formula  symmetry  functional  remark  result  experiment
DySb3S6  P21/m  hybrid DFT (HSE06)  4f levels left out  calculated smallest valence-to-conduction band separation at the same k-point 1.52 eV; calculated band gap in the presence of spin-orbit coupling 1.49 eV  -
rhombohedral CaIrO6Sr3  R-3c  DFT (r2SCAN)  -  calculated smallest valence-to-conduction band separation at the same k-point 0.22 eV  -
triclinic O7Te3Tl2  P-1  DFT (r2SCAN)  -  calculated smallest valence-to-conduction band separation at the same k-point 3.17 eV  -
monoclinic B2F4  P21/c  hybrid DFT (HSE06)  -  calculated smallest valence-to-conduction band separation at the same k-point 6.78 eV  -
tetragonal Li2O4Te  P4122  r²SCANh  -  calculated smallest valence-to-conduction band separation at the same k-point 4.32 eV; calculated band gap in the presence of spin-orbit coupling 4.33 eV; density ρ 4.55 g/cm3; decomposition energy ΔEd (compound minus competing phases) -49 meV/atom  density = 4.48 g/cm³ (tetragonal, distorted inverse spinel, measured density)
spinel Mn2O4Zn  -  hybrid DFT (HSE06)  -  calculated smallest valence-to-conduction band separation at the same k-point 3.18 eV; density ρ 5.25 g/cm3; decomposition energy ΔEd (compound minus competing phases) -23 meV/atom  band gap = 1.7 eV (spinel, p-type), density = 5.18 g/cm³ (hetaerolite, tetragonal, specific gravity of mineral)
tetragonal CdClF  P4/nmm  hybrid DFT (HSE06)  -  calculated smallest valence-to-conduction band separation at the same k-point 4.12 eV  -
orthorhombic CaGeSr  Pnma  hybrid DFT (HSE06)  -  calculated smallest valence-to-conduction band separation at the same k-point 0.87 eV; calculated band gap in the presence of spin-orbit coupling 0.85 eV; density ρ 3.59 g/cm3; decomposition energy ΔEd (compound minus competing phases) -31 meV/atom  -